Computed values

C22H26F6N6O8PtS2 (space group P-1) | r2SCAN+rVV10 | calculated smallest same-k valence-to-conduction gap with SOC 3.16 eV